Simulation summary

Compound  Symmetry  Functional  Volume [Å³ per atom]
Au1 O2 Sb1  R$\bar{3}$m  DFT (PBEsol)  17.0
Bi2 Sb1 Sc6 Se3  C2/m  DFT (PBEsol)  22.4